Calculated properties

Ba2SrZr3O9 in P-3m1 / PBE / average electron effective mass 0.50 m_0
NbTi3Si4 in Pmmm, under +1% of biaxial strain in the (001) plane (on the ordered crystal's own axes) / PBEsol / unit cell dimension a 3.584 Å / lattice constant b 4.355 Å / c lattice constant 7.492 Å
rammelsbergite (NiAs2) in Pnnm / PBEsol / DOS within ~0.4 eV of E_F 0.341 states/eV per atom
monoclinic Fe5Co2Pt2Ni in P2/m, monoclinic / PBEsol / maximum spin magnetic moment on a single atom 2.695 μ_B
tetragonal PtNiSi2 in P4mm, tetragonal, (110)-oriented surface, d_slab = 4.6 Å / PBEsol / mean nearest-neighbor separation 2.336 Å / slab thickness between the outermost nuclei 2.591 Å / smallest interatomic separation 2.273 Å
cubic VMn2Al in Fm-3m, cubic, Ni substituting for Al (Ni_{Al}), 25% Ni doping / AM05 (remark: doubtful) / DOS within ~0.4 eV of E_F 0.939 states/eV per atom / spin polarisation in the vicinity of the Fermi level -26.34 % / total magnetization of the cell 12.8 μ_B / maximum spin magnetic moment on a single atom 2.106 μ_B
monoclinic In3AuSn in Cm, monoclinic, (010)-oriented surface, d_slab = 5.2 Å / PBEsol / mean nearest-neighbor separation 2.948 Å / slab thickness between the outermost nuclei 3.409 Å / smallest interatomic separation 2.854 Å
orthorhombic In2VPO8 in Amm2, orthorhombic / PBEsol / direction-averaged optical dielectric constant 3.739 / zero-frequency electronic refractive index (directional average) 1.934